Y2HfWO8 (space group C2, monoclinic); r2SCANh; calculated smallest direct band-gap energy Eg,dir: 4.21 eV; calculated E_gap with SO coupling: 4.04 eV; volumetric mass density: 7.52 g/cm3; energy relative to competing phases: 31 meV per atom
Lu2OSe2 (space group P2_1/c, monoclinic); HSE06 hybrid DFT; calculated smallest direct band-gap energy Eg,dir: 3.40 eV
BaLu2F8 (space group C2/m, monoclinic); HSE06 hybrid DFT; calculated smallest direct band-gap energy Eg,dir: 9.53 eV; volumetric mass density: 7.03 g/cm3; energy relative to competing phases: -14 meV per atom
Cs2Ag2TiTe4 (space group C222, orthorhombic); HSE06 hybrid DFT; calculated smallest direct band-gap energy Eg,dir: 1.97 eV
PtSnBr6 (space group R-3, rhombohedral); HSE06 hybrid DFT; calculated smallest direct band-gap energy Eg,dir: 1.47 eV
TiV3O6 (space group R3, rhombohedral); r2SCAN+U; calculated smallest direct band-gap energy Eg,dir: 0.55 eV
Cu2SnSiS4 (space group P3_121, trigonal); HSE06 hybrid DFT; calculated smallest direct band-gap energy Eg,dir: 2.58 eV; calculated E_gap with SO coupling: 2.13 eV
cesium tetrachlorocuprate(II) (space group Pnma, orthorhombic); r2SCAN meta-GGA; calculated smallest direct band-gap energy Eg,dir: 0.98 eV